Relaxed structures from a DFT study of the ligand transfer F* + SiCl4 → Cl* + SiFCl3, which hands Cl to a top Al atom (originally bonded to 5 F; already with 1 Cl in place of as many F) on α-AlF3(01-12) at its fivefold site

They can include metastable forms and reference structures, such as a clean host or a free molecule. Learned potentials proposed many of the starting structures, and made any amorphous part.

A slab (Al48Cl5F143Si), relaxed in r2SCAN+rVV10 with the first 56 atoms held:
197
Lattice="13.872 0 0 0.5614 13.8607 0 0 0 27.5" pbc="T T F"
F 6.68 0.451 6
F 13.616 0.451 6.001
F 3.353 3.916 6
F 10.285 3.914 6.001
F 6.958 7.379 6.001
F 13.898 7.383 6
F 3.633 10.847 6
F 10.57 10.849 6
F 1.965 0.369 7.363
F 8.901 0.369 7.363
F 3.991 1.794 7.396
F 10.927 1.794 7.397
F 5.574 3.834 7.363
F 12.509 3.834 7.362
F 0.663 5.26 7.395
F 7.6 5.259 7.396
F 2.246 7.3 7.363
F 9.181 7.299 7.362
F 4.272 8.725 7.396
F 11.207 8.725 7.395
F 5.854 10.765 7.363
F 12.791 10.765 7.363
F 0.944 12.19 7.396
F 7.88 12.19 7.396
Al 0.153 0.141 7.579
Al 7.089 0.141 7.579
Al 3.762 3.606 7.579
Al 10.697 3.606 7.58
Al 0.434 7.072 7.579
Al 7.37 7.071 7.579
Al 4.042 10.536 7.579
Al 10.978 10.537 7.579
Al 3.605 0.18 7.966
Al 10.541 0.18 7.967
Al 0.277 3.646 7.966
Al 7.214 3.645 7.967
Al 3.886 7.111 7.966
Al 10.822 7.111 7.965
Al 0.559 10.576 7.966
Al 7.494 10.576 7.966
F 6.93 1.913 8.076
F 13.866 1.913 8.076
F 2.002 3.298 8.083
F 8.938 3.297 8.086
F 3.603 5.378 8.076
F 10.539 5.378 8.075
F 5.611 6.763 8.085
F 12.546 6.763 8.082
F 7.211 8.843 8.075
F 14.147 8.843 8.077
F 2.283 10.227 8.084
F 9.219 10.228 8.083
F 3.883 12.308 8.076
F 10.819 12.308 8.077
F 5.891 13.693 8.084
F 12.827 13.693 8.084
F 4.14 3.338 9.417
F 11.066 3.348 9.439
F 0.809 6.804 9.421
F 7.751 6.804 9.423
F 4.42 10.265 9.423
F 11.359 10.263 9.418
F 8.032 13.728 9.415
F 1.078 13.75 9.451
F 3.29 0.604 9.613
F 10.245 0.622 9.615
F 6.904 4.078 9.611
F 13.835 4.058 9.616
F 3.577 7.537 9.615
F 10.519 7.521 9.622
F 7.179 10.997 9.614
F 14.122 10.997 9.617
F 11.5 12.415 10.846
F 5.458 0.593 10.863
F 12.403 0.608 10.928
F 0.67 2.009 10.93
F 7.601 2.014 10.862
F 2.13 4.065 10.863
F 9.065 4.063 10.909
F 4.278 5.481 10.875
F 11.212 5.48 10.904
F 5.744 7.532 10.881
F 12.671 7.525 10.907
F 0.95 8.944 10.873
F 7.889 8.943 10.88
F 2.414 10.987 10.889
F 9.348 10.991 10.868
F 4.565 12.405 10.873
Al 7.21 0.274 11.128
Al 3.876 3.739 11.133
Al 0.559 7.206 11.136
Al 7.493 7.204 11.14
Al 4.167 10.67 11.14
Al 11.101 10.677 11.13
Al 0.279 0.27 11.203
Al 10.818 3.743 11.167
Al 3.745 0.276 11.343
Al 10.685 0.278 11.347
Al 0.417 3.744 11.349
Al 7.341 3.742 11.339
Al 4.031 7.208 11.349
Al 7.637 10.672 11.346
Al 10.959 7.205 11.372
Al 0.698 10.671 11.355
F 3.492 2.04 11.608
F 10.429 2.044 11.639
F 5.589 3.416 11.592
F 12.537 3.422 11.617
F 7.097 5.508 11.609
F 14.042 5.511 11.606
F 2.278 6.884 11.609
F 9.207 6.883 11.618
F 3.78 8.97 11.618
F 10.704 8.973 11.609
F 5.885 10.346 11.61
F 12.813 10.347 11.611
F 7.388 12.435 11.609
F 14.315 12.423 11.625
F 2.565 13.797 11.614
F 9.49 13.814 11.592
F 6.899 0.733 12.858
F 3.584 4.211 12.872
F 10.526 4.227 12.92
F 7.211 7.665 12.884
F 14.138 7.683 12.866
F 3.876 11.134 12.878
F 10.799 11.197 12.851
F 13.889 0.672 12.965
F 7.678 3.45 13.051
F 0.844 3.501 13.054
F 4.44 6.932 13.064
F 11.309 6.889 13.117
F 1.077 10.391 13.076
F 8.029 10.396 13.063
F 11.629 13.832 13.058
F 4.704 13.857 13.056
F 11.526 9.116 14.137
F 9.054 0.639 14.343
F 12.667 4.139 14.318
F 2.147 0.641 14.443
F 4.272 2.142 14.375
F 11.283 2.091 14.389
F 0.961 5.629 14.396
F 7.9 5.585 14.38
F 2.435 7.579 14.393
F 4.589 9.068 14.409
F 6.032 11.033 14.438
F 1.232 12.505 14.436
F 8.193 12.521 14.413
Al 7.321 0.397 14.501
Al 3.978 3.875 14.523
F 5.725 4.095 14.478
Al 7.613 7.319 14.53
Al 0.697 7.36 14.506
F 9.363 7.562 14.508
Al 4.29 10.807 14.525
Al 11.215 10.821 14.491
F 12.954 11.042 14.494
Al 10.94 3.792 14.556
Al 0.399 0.391 14.687
Al 3.907 0.395 14.888
Al 10.804 0.375 14.877
F 9.26 3.382 14.939
Al 7.502 3.822 14.889
Al 0.543 3.881 14.87
Al 4.189 7.323 14.903
Al 11.162 7.509 14.913
Al 0.866 10.785 14.928
Al 7.8 10.774 14.907
F 5.697 0.043 15.05
F 12.581 0.056 15.115
F 7.151 2.026 15.131
F 0.2 2.111 15.067
F 2.352 3.556 15.099
F 3.852 5.529 15.117
F 5.986 6.993 15.101
F 12.927 7.081 15.062
F 0.567 8.989 15.129
F 7.47 8.975 15.12
F 9.603 10.438 15.056
F 2.669 10.466 15.092
F 11.037 12.45 15.127
F 4.144 12.453 15.133
Cl 10.77 5.442 16.001
F 10.433 0.834 16.436
F 0.24 4.319 16.448
F 11.003 8.29 16.387
F 3.718 0.834 16.483
F 7.324 4.266 16.481
F 3.893 7.741 16.484
F 0.609 11.12 16.537
F 7.548 11.183 16.497
Cl 0.995 0.093 17.13
Cl 12.593 2.199 18.258
Cl 12.537 12.773 18.377
Si 13.341 0.362 18.54
Cl 0.428 0.241 20.302

A slab (Al48Cl5F143Si), relaxed in r2SCAN+rVV10 with the first 56 atoms held:
197
Lattice="13.872 0 0 0.5614 13.8607 0 0 0 27.5" pbc="T T F"
F 6.68 0.451 6
F 13.616 0.451 6.001
F 3.353 3.916 6
F 10.285 3.914 6.001
F 6.958 7.379 6.001
F 13.898 7.383 6
F 3.633 10.847 6
F 10.57 10.849 6
F 1.965 0.369 7.363
F 8.901 0.369 7.363
F 3.991 1.794 7.396
F 10.927 1.794 7.397
F 5.574 3.834 7.363
F 12.509 3.834 7.362
F 0.663 5.26 7.395
F 7.6 5.259 7.396
F 2.246 7.3 7.363
F 9.181 7.299 7.362
F 4.272 8.725 7.396
F 11.207 8.725 7.395
F 5.854 10.765 7.363
F 12.791 10.765 7.363
F 0.944 12.19 7.396
F 7.88 12.19 7.396
Al 0.153 0.141 7.579
Al 7.089 0.141 7.579
Al 3.762 3.606 7.579
Al 10.697 3.606 7.58
Al 0.434 7.072 7.579
Al 7.37 7.071 7.579
Al 4.042 10.536 7.579
Al 10.978 10.537 7.579
Al 3.605 0.18 7.966
Al 10.541 0.18 7.967
Al 0.277 3.646 7.966
Al 7.214 3.645 7.967
Al 3.886 7.111 7.966
Al 10.822 7.111 7.965
Al 0.559 10.576 7.966
Al 7.494 10.576 7.966
F 6.93 1.913 8.076
F 13.866 1.913 8.076
F 2.002 3.298 8.083
F 8.938 3.297 8.086
F 3.603 5.378 8.076
F 10.539 5.378 8.075
F 5.611 6.763 8.085
F 12.546 6.763 8.082
F 7.211 8.843 8.075
F 14.147 8.843 8.077
F 2.283 10.227 8.084
F 9.219 10.228 8.083
F 3.883 12.308 8.076
F 10.819 12.308 8.077
F 5.891 13.693 8.084
F 12.827 13.693 8.084
F 4.138 3.337 9.419
F 11.068 3.345 9.436
F 7.755 6.802 9.418
F 4.423 10.268 9.421
F 11.358 10.263 9.419
F 1.094 13.732 9.418
F 8.028 13.73 9.42
F 0.791 6.82 9.456
F 3.293 0.605 9.615
F 10.228 0.617 9.614
F 6.903 4.076 9.611
F 13.838 4.071 9.614
F 3.577 7.536 9.614
F 10.54 7.523 9.626
F 7.177 11 9.612
F 14.116 10.989 9.616
F 11.495 12.414 10.847
F 5.458 0.596 10.881
F 12.393 0.601 10.874
F 0.674 2.014 10.868
F 7.601 2.011 10.867
F 2.133 4.066 10.873
F 9.067 4.058 10.906
F 4.286 5.478 10.873
F 11.217 5.477 10.908
F 5.746 7.532 10.872
F 0.945 8.941 10.92
F 7.888 8.944 10.87
F 2.411 10.99 10.873
F 9.344 10.991 10.864
F 4.558 12.412 10.876
F 12.681 7.529 10.973
Al 0.274 0.277 11.133
Al 7.211 0.272 11.136
Al 3.878 3.742 11.137
Al 7.494 7.204 11.131
Al 4.163 10.671 11.136
Al 11.096 10.676 11.131
Al 10.822 3.74 11.163
Al 0.566 7.202 11.206
Al 3.743 0.28 11.35
Al 10.682 0.275 11.346
Al 0.42 3.741 11.347
Al 7.342 3.741 11.336
Al 4.034 7.207 11.345
Al 0.695 10.675 11.35
Al 7.634 10.671 11.343
Al 10.963 7.204 11.38
F 3.489 2.044 11.613
F 10.434 2.038 11.636
F 5.59 3.414 11.593
F 12.541 3.407 11.609
F 7.099 5.507 11.604
F 14.043 5.495 11.633
F 2.293 6.87 11.615
F 9.208 6.882 11.609
F 3.781 8.971 11.613
F 10.701 8.975 11.616
F 5.882 10.349 11.608
F 12.809 10.361 11.615
F 7.386 12.434 11.612
F 14.316 12.441 11.601
F 2.551 13.814 11.609
F 9.49 13.813 11.604
F 10.785 11.201 12.849
F 6.915 0.726 12.875
F 13.837 0.745 12.865
F 3.587 4.21 12.881
F 10.531 4.211 12.916
F 7.212 7.668 12.868
F 3.867 11.145 12.869
F 7.677 3.447 13.046
F 0.33 7.632 12.964
F 4.131 0.012 13.069
F 0.837 3.453 13.056
F 4.444 6.923 13.058
F 11.299 6.887 13.123
F 1.092 10.42 13.061
F 8.026 10.393 13.06
F 11.629 13.831 13.064
F 11.529 9.125 14.164
F 12.665 4.095 14.321
F 1.264 12.543 14.341
F 2.126 0.645 14.434
F 9.061 0.615 14.438
F 4.263 2.147 14.42
F 11.289 2.065 14.394
F 0.935 5.594 14.424
F 7.923 5.578 14.363
F 2.459 7.582 14.438
F 4.593 9.075 14.353
F 6.029 11.036 14.433
F 12.954 11.076 14.443
F 8.172 12.517 14.419
Al 0.383 0.407 14.509
Al 7.315 0.392 14.525
Al 3.977 3.887 14.536
F 5.725 4.102 14.474
Al 7.622 7.314 14.509
F 9.361 7.578 14.473
Al 4.288 10.807 14.513
Al 11.215 10.829 14.484
Al 10.935 3.767 14.55
Al 0.718 7.346 14.679
Al 3.889 0.394 14.914
Al 10.836 0.359 14.914
F 9.256 3.346 14.926
Al 7.504 3.822 14.88
Al 0.537 3.856 14.881
Al 4.217 7.337 14.887
Al 11.145 7.507 14.906
Al 0.867 10.825 14.888
Al 7.793 10.765 14.905
F 12.641 0.031 15.091
F 5.684 0.057 15.084
F 0.231 2.05 15.099
F 7.138 2.031 15.129
F 2.349 3.566 15.11
F 3.857 5.54 15.142
F 6.004 6.967 15.062
F 12.889 7.094 15.084
F 7.465 8.966 15.11
F 0.533 9.06 15.11
F 9.6 10.448 15.052
F 2.666 10.471 15.082
F 4.141 12.453 15.122
F 11.056 12.444 15.15
Cl 10.73 5.427 15.964
F 10.942 8.248 16.396
F 3.616 0.809 16.501
F 10.564 0.811 16.491
F 0.188 4.199 16.472
F 7.334 4.27 16.472
F 4.051 7.81 16.476
F 7.532 11.161 16.498
F 0.629 11.318 16.462
Cl 1.34 6.942 17.112
Cl 13.265 9.3 18.399
Si 13.956 7.453 18.707
Cl 12.497 6.094 18.856
Cl 1.3 7.378 20.306

A slab (Al48Cl5F143Si), relaxed in r2SCAN+rVV10 with the first 56 atoms held:
197
Lattice="13.872 0 0 0.5614 13.8607 0 0 0 27.5" pbc="T T F"
F 6.68 0.451 6
F 13.616 0.451 6.001
F 3.353 3.916 6
F 10.285 3.914 6.001
F 6.958 7.379 6.001
F 13.898 7.383 6
F 3.633 10.847 6
F 10.57 10.849 6
F 1.965 0.369 7.363
F 8.901 0.369 7.363
F 3.991 1.794 7.396
F 10.927 1.794 7.397
F 5.574 3.834 7.363
F 12.509 3.834 7.362
F 0.663 5.26 7.395
F 7.6 5.259 7.396
F 2.246 7.3 7.363
F 9.181 7.299 7.362
F 4.272 8.725 7.396
F 11.207 8.725 7.395
F 5.854 10.765 7.363
F 12.791 10.765 7.363
F 0.944 12.19 7.396
F 7.88 12.19 7.396
Al 0.153 0.141 7.579
Al 7.089 0.141 7.579
Al 3.762 3.606 7.579
Al 10.697 3.606 7.58
Al 0.434 7.072 7.579
Al 7.37 7.071 7.579
Al 4.042 10.536 7.579
Al 10.978 10.537 7.579
Al 3.605 0.18 7.966
Al 10.541 0.18 7.967
Al 0.277 3.646 7.966
Al 7.214 3.645 7.967
Al 3.886 7.111 7.966
Al 10.822 7.111 7.965
Al 0.559 10.576 7.966
Al 7.494 10.576 7.966
F 6.93 1.913 8.076
F 13.866 1.913 8.076
F 2.002 3.298 8.083
F 8.938 3.297 8.086
F 3.603 5.378 8.076
F 10.539 5.378 8.075
F 5.611 6.763 8.085
F 12.546 6.763 8.082
F 7.211 8.843 8.075
F 14.147 8.843 8.077
F 2.283 10.227 8.084
F 9.219 10.228 8.083
F 3.883 12.308 8.076
F 10.819 12.308 8.077
F 5.891 13.693 8.084
F 12.827 13.693 8.084
F 4.14 3.336 9.417
F 11.067 3.347 9.438
F 0.794 6.817 9.447
F 7.752 6.802 9.42
F 4.421 10.268 9.422
F 11.358 10.265 9.42
F 1.093 13.733 9.42
F 8.028 13.73 9.421
F 3.293 0.601 9.615
F 10.23 0.617 9.615
F 6.906 4.076 9.612
F 13.835 4.07 9.613
F 3.582 7.535 9.616
F 10.537 7.522 9.625
F 7.176 11 9.613
F 14.117 10.992 9.616
F 11.496 12.417 10.849
F 5.457 0.593 10.882
F 12.394 0.604 10.88
F 0.673 2.012 10.871
F 7.602 2.011 10.867
F 2.134 4.063 10.867
F 9.068 4.06 10.913
F 4.29 5.477 10.878
F 11.217 5.478 10.909
F 5.746 7.533 10.881
F 0.945 8.943 10.911
F 7.887 8.943 10.874
F 2.411 10.991 10.877
F 9.343 10.993 10.863
F 4.556 12.408 10.884
F 12.679 7.527 10.966
Al 0.274 0.276 11.136
Al 7.211 0.273 11.136
Al 3.88 3.739 11.133
Al 7.494 7.203 11.136
Al 4.162 10.668 11.139
Al 11.096 10.678 11.132
Al 10.822 3.742 11.168
Al 0.567 7.201 11.19
Al 10.683 0.277 11.349
Al 0.42 3.74 11.343
Al 7.343 3.741 11.339
Al 7.633 10.671 11.343
Al 3.742 0.277 11.351
Al 4.035 7.206 11.351
Al 10.96 7.206 11.379
Al 0.695 10.676 11.351
F 3.49 2.04 11.611
F 10.433 2.041 11.638
F 5.592 3.41 11.592
F 12.541 3.408 11.611
F 7.097 5.506 11.608
F 14.046 5.494 11.625
F 2.294 6.867 11.608
F 9.206 6.881 11.606
F 3.778 8.969 11.615
F 10.699 8.977 11.612
F 5.881 10.347 11.608
F 12.808 10.361 11.615
F 7.386 12.434 11.612
F 14.314 12.442 11.604
F 2.551 13.813 11.611
F 9.491 13.814 11.605
F 6.913 0.73 12.874
F 13.844 0.739 12.874
F 3.586 4.2 12.872
F 10.539 4.216 12.925
F 0.338 7.63 12.938
F 7.218 7.665 12.879
F 3.867 11.128 12.878
F 10.782 11.205 12.851
F 7.681 3.447 13.049
F 4.125 0.004 13.071
F 0.834 3.453 13.052
F 4.441 6.94 13.068
F 11.275 6.891 13.121
F 1.092 10.434 13.063
F 8.026 10.391 13.06
F 11.631 13.837 13.067
F 11.518 9.129 14.152
F 12.675 4.099 14.332
F 2.125 0.644 14.447
F 9.061 0.622 14.434
F 4.273 2.134 14.41
F 11.286 2.077 14.394
F 0.964 5.591 14.421
F 7.915 5.581 14.37
F 4.586 9.067 14.432
F 6.023 11.032 14.426
F 12.949 11.081 14.438
F 1.255 12.543 14.396
F 8.175 12.52 14.407
Al 0.381 0.411 14.522
Al 7.317 0.394 14.522
Al 3.979 3.87 14.523
F 5.725 4.094 14.469
Al 7.616 7.316 14.525
F 2.454 7.586 14.452
F 9.358 7.572 14.522
Al 4.281 10.803 14.526
Al 11.211 10.832 14.488
Al 10.939 3.779 14.564
Al 0.717 7.333 14.641
Al 3.893 0.388 14.915
Al 10.833 0.368 14.915
F 9.258 3.366 14.938
Al 7.503 3.824 14.884
Al 0.548 3.857 14.873
Al 4.202 7.318 14.915
Al 11.154 7.513 14.913
Al 0.852 10.812 14.9
Al 7.789 10.771 14.902
F 12.89 7.064 15.02
F 12.637 0.045 15.1
F 5.687 0.051 15.08
F 7.142 2.03 15.132
F 0.23 2.057 15.114
F 2.35 3.536 15.085
F 3.848 5.523 15.107
F 5.997 6.97 15.085
F 0.515 9.041 15.067
F 7.459 8.973 15.114
F 2.654 10.472 15.089
F 9.595 10.452 15.056
F 4.138 12.449 15.132
F 11.053 12.452 15.15
Cl 10.763 5.428 16
F 11.006 8.27 16.399
F 3.635 0.811 16.503
F 10.563 0.833 16.489
F 0.229 4.249 16.464
F 7.316 4.271 16.474
F 3.995 7.71 16.521
F 0.595 11.23 16.49
F 7.526 11.183 16.49
Cl 0.983 7.302 17.236
Cl 2.971 4.656 18.062
Si 1.603 5.973 18.721
Cl 13.848 5.073 19.468
Cl 2.436 7.168 20.108

A slab (Al48Cl5F143Si), relaxed in r2SCAN+rVV10 with the first 56 atoms held:
197
Lattice="13.872 0 0 0.5614 13.8607 0 0 0 27.5" pbc="T T F"
F 6.68 0.451 6
F 13.616 0.451 6.001
F 3.353 3.916 6
F 10.285 3.914 6.001
F 6.958 7.379 6.001
F 13.898 7.383 6
F 3.633 10.847 6
F 10.57 10.849 6
F 1.965 0.369 7.363
F 8.901 0.369 7.363
F 3.991 1.794 7.396
F 10.927 1.794 7.397
F 5.574 3.834 7.363
F 12.509 3.834 7.362
F 0.663 5.26 7.395
F 7.6 5.259 7.396
F 2.246 7.3 7.363
F 9.181 7.299 7.362
F 4.272 8.725 7.396
F 11.207 8.725 7.395
F 5.854 10.765 7.363
F 12.791 10.765 7.363
F 0.944 12.19 7.396
F 7.88 12.19 7.396
Al 0.153 0.141 7.579
Al 7.089 0.141 7.579
Al 3.762 3.606 7.579
Al 10.697 3.606 7.58
Al 0.434 7.072 7.579
Al 7.37 7.071 7.579
Al 4.042 10.536 7.579
Al 10.978 10.537 7.579
Al 3.605 0.18 7.966
Al 10.541 0.18 7.967
Al 0.277 3.646 7.966
Al 7.214 3.645 7.967
Al 3.886 7.111 7.966
Al 10.822 7.111 7.965
Al 0.559 10.576 7.966
Al 7.494 10.576 7.966
F 6.93 1.913 8.076
F 13.866 1.913 8.076
F 2.002 3.298 8.083
F 8.938 3.297 8.086
F 3.603 5.378 8.076
F 10.539 5.378 8.075
F 5.611 6.763 8.085
F 12.546 6.763 8.082
F 7.211 8.843 8.075
F 14.147 8.843 8.077
F 2.283 10.227 8.084
F 9.219 10.228 8.083
F 3.883 12.308 8.076
F 10.819 12.308 8.077
F 5.891 13.693 8.084
F 12.827 13.693 8.084
F 4.136 3.338 9.418
F 11.069 3.342 9.435
F 0.811 6.805 9.422
F 7.737 6.818 9.45
F 4.42 10.27 9.423
F 11.36 10.261 9.418
F 1.094 13.734 9.421
F 8.028 13.727 9.418
F 3.292 0.605 9.614
F 10.231 0.616 9.614
F 6.906 4.073 9.612
F 13.838 4.073 9.614
F 3.587 7.54 9.616
F 10.523 7.523 9.622
F 7.179 10.986 9.616
F 14.117 11.002 9.615
F 11.496 12.411 10.845
F 5.457 0.597 10.88
F 12.396 0.599 10.877
F 0.675 2.017 10.875
F 7.602 2.007 10.86
F 2.133 4.071 10.872
F 9.069 4.051 10.914
F 4.277 5.483 10.876
F 11.225 5.473 10.895
F 5.747 7.534 10.928
F 12.676 7.525 10.895
F 0.946 8.95 10.876
F 7.885 8.937 10.924
F 2.41 10.997 10.879
F 9.346 10.985 10.864
F 4.556 12.414 10.878
Al 0.275 0.279 11.136
Al 7.211 0.272 11.133
Al 3.879 3.743 11.134
Al 0.557 7.209 11.138
Al 4.163 10.674 11.139
Al 11.097 10.672 11.13
Al 10.824 3.74 11.161
Al 7.498 7.197 11.199
Al 3.743 0.282 11.348
Al 10.684 0.271 11.345
Al 0.422 3.747 11.346
Al 7.343 3.735 11.339
Al 0.696 10.678 11.349
Al 4.029 7.213 11.35
Al 10.966 7.199 11.369
Al 7.633 10.669 11.35
F 3.485 2.044 11.611
F 10.44 2.036 11.636
F 5.587 3.408 11.588
F 12.546 3.41 11.61
F 7.097 5.49 11.618
F 14.043 5.51 11.618
F 2.272 6.889 11.603
F 9.225 6.865 11.618
F 3.77 8.977 11.615
F 10.714 8.97 11.617
F 5.877 10.355 11.615
F 12.813 10.358 11.613
F 7.385 12.436 11.604
F 14.318 12.442 11.613
F 2.551 13.815 11.611
F 9.492 13.811 11.602
F 6.915 0.729 12.872
F 13.844 0.747 12.872
F 3.594 4.208 12.878
F 10.546 4.221 12.913
F 14.128 7.687 12.872
F 3.859 11.146 12.875
F 10.79 11.195 12.851
F 7.662 3.416 13.049
F 7.248 7.61 12.955
F 4.128 0.007 13.067
F 0.846 3.476 13.058
F 4.401 6.931 13.065
F 11.361 6.892 13.104
F 1.085 10.407 13.069
F 8.035 10.42 13.063
F 11.636 13.816 13.058
F 11.539 9.127 14.185
F 11.293 2.056 14.332
F 12.682 4.077 14.315
F 2.126 0.644 14.44
F 9.074 0.621 14.404
F 4.26 2.142 14.399
F 7.895 5.541 14.353
F 0.923 5.631 14.425
F 2.409 7.58 14.394
F 9.391 7.566 14.402
F 4.562 9.081 14.4
F 6.02 11.048 14.428
F 12.958 11.067 14.442
F 1.253 12.542 14.383
F 8.184 12.529 14.411
Al 0.386 0.413 14.517
Al 7.322 0.398 14.52
Al 10.948 3.758 14.544
Al 3.976 3.88 14.532
F 5.721 4.088 14.519
Al 0.676 7.375 14.517
Al 4.28 10.817 14.519
Al 11.216 10.833 14.487
Al 7.646 7.284 14.667
Al 3.895 0.397 14.91
Al 10.836 0.372 14.904
F 9.268 3.355 14.911
Al 7.513 3.82 14.883
Al 0.544 3.865 14.887
Al 4.171 7.331 14.889
Al 11.138 7.501 14.897
Al 0.859 10.815 14.912
Al 7.792 10.778 14.896
F 12.636 0.042 15.084
F 5.688 0.06 15.074
F 7.156 2.026 15.143
F 0.236 2.057 15.115
F 2.345 3.559 15.102
F 3.831 5.531 15.126
F 5.939 6.995 15.067
F 12.915 7.117 15.096
F 0.561 9.021 15.137
F 7.462 9.007 15.091
F 2.655 10.49 15.096
F 9.606 10.464 15.065
F 4.138 12.461 15.132
F 11.065 12.459 15.145
Cl 10.799 5.413 15.961
F 10.898 8.216 16.398
F 3.636 0.826 16.495
F 7.367 4.243 16.493
F 0.221 4.269 16.467
F 8.05 6.951 16.521
F 3.859 7.76 16.47
F 7.534 11.21 16.485
F 0.585 11.257 16.492
Cl 10.498 1.005 16.928
Si 7.786 7.004 18.155
Cl 5.899 6.438 18.439
Cl 8.087 8.919 18.618
Cl 9.119 5.779 18.985

A slab (Al48Cl5F143Si), relaxed in r2SCAN+rVV10 with the first 56 atoms held:
197
Lattice="13.872 0 0 0.5614 13.8607 0 0 0 27.5" pbc="T T F"
F 6.68 0.451 6
F 13.616 0.451 6.001
F 3.353 3.916 6
F 10.285 3.914 6.001
F 6.958 7.379 6.001
F 13.898 7.383 6
F 3.633 10.847 6
F 10.57 10.849 6
F 1.965 0.369 7.363
F 8.901 0.369 7.363
F 3.991 1.794 7.396
F 10.927 1.794 7.397
F 5.574 3.834 7.363
F 12.509 3.834 7.362
F 0.663 5.26 7.395
F 7.6 5.259 7.396
F 2.246 7.3 7.363
F 9.181 7.299 7.362
F 4.272 8.725 7.396
F 11.207 8.725 7.395
F 5.854 10.765 7.363
F 12.791 10.765 7.363
F 0.944 12.19 7.396
F 7.88 12.19 7.396
Al 0.153 0.141 7.579
Al 7.089 0.141 7.579
Al 3.762 3.606 7.579
Al 10.697 3.606 7.58
Al 0.434 7.072 7.579
Al 7.37 7.071 7.579
Al 4.042 10.536 7.579
Al 10.978 10.537 7.579
Al 3.605 0.18 7.966
Al 10.541 0.18 7.967
Al 0.277 3.646 7.966
Al 7.214 3.645 7.967
Al 3.886 7.111 7.966
Al 10.822 7.111 7.965
Al 0.559 10.576 7.966
Al 7.494 10.576 7.966
F 6.93 1.913 8.076
F 13.866 1.913 8.076
F 2.002 3.298 8.083
F 8.938 3.297 8.086
F 3.603 5.378 8.076
F 10.539 5.378 8.075
F 5.611 6.763 8.085
F 12.546 6.763 8.082
F 7.211 8.843 8.075
F 14.147 8.843 8.077
F 2.283 10.227 8.084
F 9.219 10.228 8.083
F 3.883 12.308 8.076
F 10.819 12.308 8.077
F 5.891 13.693 8.084
F 12.827 13.693 8.084
F 4.137 3.337 9.417
F 11.067 3.345 9.439
F 0.809 6.805 9.422
F 7.738 6.818 9.447
F 4.418 10.271 9.426
F 11.362 10.261 9.416
F 1.094 13.734 9.422
F 8.03 13.731 9.417
F 3.291 0.601 9.615
F 10.23 0.618 9.614
F 6.909 4.07 9.614
F 13.836 4.071 9.614
F 3.586 7.539 9.616
F 10.521 7.52 9.621
F 7.176 10.987 9.614
F 14.123 11.001 9.616
F 11.499 12.414 10.841
F 5.456 0.598 10.877
F 12.396 0.601 10.877
F 0.674 2.016 10.878
F 7.605 2.011 10.87
F 2.131 4.068 10.869
F 9.069 4.055 10.92
F 4.277 5.481 10.876
F 11.222 5.474 10.903
F 5.747 7.535 10.921
F 12.672 7.524 10.898
F 0.947 8.949 10.877
F 7.885 8.938 10.925
F 2.412 10.995 10.892
F 9.347 10.989 10.856
F 4.556 12.41 10.884
Al 0.274 0.277 11.137
Al 7.211 0.274 11.132
Al 3.878 3.74 11.132
Al 0.556 7.208 11.138
Al 4.165 10.671 11.145
Al 11.098 10.675 11.126
Al 10.822 3.74 11.169
Al 7.496 7.197 11.192
Al 3.743 0.279 11.349
Al 10.683 0.274 11.345
Al 0.42 3.746 11.347
Al 7.343 3.738 11.346
Al 4.029 7.211 11.349
Al 7.635 10.674 11.343
Al 10.962 7.201 11.37
Al 0.697 10.677 11.354
F 3.485 2.041 11.609
F 10.438 2.037 11.638
F 5.588 3.408 11.591
F 12.543 3.412 11.614
F 7.094 5.493 11.616
F 14.043 5.509 11.616
F 2.273 6.886 11.601
F 9.22 6.868 11.618
F 3.772 8.974 11.618
F 10.709 8.972 11.608
F 5.881 10.353 11.615
F 12.814 10.356 11.61
F 7.382 12.439 11.597
F 14.317 12.44 11.615
F 2.551 13.813 11.611
F 9.491 13.811 11.601
F 10.799 11.202 12.844
F 6.909 0.728 12.869
F 13.843 0.742 12.874
F 3.584 4.197 12.871
F 10.543 4.218 12.927
F 14.123 7.685 12.869
F 3.874 11.131 12.888
F 7.246 7.596 12.953
F 4.126 0.002 13.068
F 7.671 3.447 13.06
F 0.836 3.478 13.06
F 4.415 6.934 13.062
F 11.334 6.888 13.109
F 1.08 10.405 13.076
F 8.038 10.44 13.052
F 11.639 13.826 13.058
F 11.543 9.122 14.132
F 12.674 4.087 14.334
F 2.411 7.591 14.348
F 2.123 0.641 14.438
F 9.071 0.628 14.394
F 4.263 2.133 14.398
F 11.28 2.067 14.359
F 0.939 5.628 14.429
F 7.889 5.563 14.442
F 4.565 9.074 14.442
F 1.248 12.539 14.394
F 8.191 12.533 14.41
Al 0.383 0.411 14.521
Al 7.32 0.399 14.516
Al 3.972 3.867 14.524
F 5.715 4.089 14.493
Al 0.683 7.371 14.511
F 9.381 7.565 14.467
Al 4.288 10.811 14.538
Al 11.224 10.822 14.48
F 6.026 11.059 14.458
F 12.963 11.055 14.468
Al 10.939 3.772 14.566
Al 7.622 7.308 14.666
Al 3.893 0.391 14.911
Al 10.829 0.371 14.907
F 9.258 3.377 14.94
Al 7.495 3.817 14.906
Al 0.544 3.864 14.892
Al 4.151 7.319 14.886
Al 11.152 7.515 14.898
Al 0.865 10.808 14.925
Al 7.807 10.792 14.887
F 7.452 9.029 15.03
F 9.614 10.447 15.039
F 5.688 0.05 15.074
F 12.63 0.044 15.088
F 7.148 2.021 15.13
F 0.231 2.056 15.116
F 2.344 3.543 15.097
F 3.821 5.519 15.098
F 5.925 7.006 15.086
F 12.92 7.1 15.074
F 0.567 9.01 15.146
F 2.658 10.484 15.099
F 4.132 12.458 15.138
F 11.061 12.453 15.128
Cl 10.794 5.435 15.992
F 10.989 8.288 16.377
F 3.631 0.819 16.496
F 7.297 4.185 16.517
F 0.23 4.269 16.472
F 3.778 7.67 16.473
F 0.606 11.249 16.507
F 7.613 11.189 16.494
Cl 10.474 0.971 16.935
Cl 8.048 7.11 17.183
F 5.901 9.149 17.249
Si 6.716 8.288 18.275
Cl 5.504 7.06 19.274
Cl 7.795 9.461 19.473
